First-principles data

We ran HSE06 on V_O+2H near the interface of a-SiO2 on a-InGaZnO4 (model 2) (within non-crystalline SiO2, 0.5 Å from interface no. 2) (remark: one site in one model; includes a wider rearrangement of the stack; the passivant doesn't stay bonded at the defect; not checked against measurements) and found that its total binding energy with respect to 2 isolated H atoms (positive = stable), Fermi level at the a-InGaZnO4 valence band edge is 9.96 eV and its −ΔE for the capture of 2 free H atoms, EF at midgap of a-InGaZnO4 is 7.34 eV.

We ran r²SCAN on V_O–2H complex near the interface of a-Al2O3 on a-InGa3Zn2O8 (within non-crystalline Al2O3, 0.7 Å from interface no. 1) (remark: one site in one model; includes a wider rearrangement of the stack; not checked against measurements) and found that its binding energy of 2 H relative to free atoms (positive = bound), in charge state +1 before and after is 4.07 eV and its binding energy of 2 H relative to free atoms (positive = bound), in charge state 0 before and after is 5.93 eV.

We ran HISS on an O vacancy with added 2 H near the interface of amorphous HfO2 on amorphous InGa3Zn2O8 (0.1 Å into the amorphous HfO2 from interface 2) (remark: one site in one model; not checked against measurements) and found that its binding energy of 2 H relative to free atoms (positive = bound), in charge state 0 before and after is 4.21 eV.

When V_O–2H complex near the interface of a-Al2O3 on a-In3GaZn2O8 (within non-crystalline In3GaZn2O8, 0.4 Å from interface no. 1) is calculated with r²SCAN (remark: one site in one model; a lower structure may be missing; the passivant doesn't stay bonded at the defect; not checked against measurements), the total binding energy with respect to 2 isolated H atoms (positive = stable), Fermi level at the a-In3GaZn2O8 valence band edge is 8.07 eV, the −ΔE for the capture of 2 free H atoms, EF at midgap of a-In3GaZn2O8 is 6.89 eV and the E_bind(2 H) referenced to free atoms, positive for binding, at EF = EC of a-In3GaZn2O8 is 5.71 eV.

When a Si vacancy with added 2 H near the interface of Si3N4 on Si(001) (3.8 Å into the Si from interface 1) is calculated with HISS (remark: one site in one model; includes a wider rearrangement of the stack; not checked against measurements), the binding energy of 2 H relative to free atoms (positive = bound), in charge state +2 before and after is 6.11 eV and the binding energy (positive if bound) relative to 2 free H atoms (Fermi level at the VBM of Si) is 6.11 eV.

When 2 H added to a Zn vacancy near the interface of a-HfO2 deposited on a-InGaZn4O7 (within non-crystalline InGaZn4O7, 2.2 Å from interface no. 1) is calculated with r²SCAN (remark: one site in one model; the defect moves or rebonds away from this site; includes a wider rearrangement of the stack; not checked against measurements), the binding energy of 2 H relative to free atoms (positive = bound), in charge state 0 before and after is 8.91 eV.

When a Si vacancy with added 2 H near the interface of SiO2 on the polar faces of 4H-SiC (3.2 Å into the 4H-SiC from interface 1, the Si face, (0001), of 4H-SiC against SiO2) is calculated with HISS (remark: one site in one model; the defect moves or rebonds away from this site; a broken-symmetry spin state; not checked against measurements), the binding energy of 2 H relative to free atoms (positive = bound), in charge state 0 before and after is 9.06 eV and the binding energy (positive if bound) relative to 2 free H atoms (Fermi level at the VBM of 4H-SiC) is 5.01 eV.

We ran HSE06 on an O vacancy with added 2 H near the interface of amorphous HfO2 on amorphous In2O3 (1.3 Å into the amorphous In2O3 from interface 1) (remark: one site in one model; a nearby site is lower; a lower state of another sort isn't counted; a lower structure may be missing; the passivant doesn't stay bonded at the defect; not checked against measurements) and found that its total binding energy with respect to 2 isolated H atoms (positive = stable), Fermi level at the a-In2O3 valence band edge is 9.63 eV, its −ΔE for the capture of 2 free H atoms, EF at midgap of a-In2O3 is 7.59 eV and its E_bind(2 H) referenced to free atoms, positive for binding, at EF = EC of a-In2O3 is 5.55 eV.

We ran HISS on an O vacancy with added 2 H near the interface of amorphous Al2O3 on amorphous InGaZnO4 (2.0 Å into the amorphous Al2O3 from interface 1) (remark: one site in one model; a lower structure may be missing; not checked against measurements) and found that its binding energy of 2 H relative to free atoms (positive = bound), in charge state +2 before and after is 4.81 eV and its E_bind(2 H) referenced to free atoms, positive for binding, at EF = EC of a-InGaZnO4 is 4.81 eV.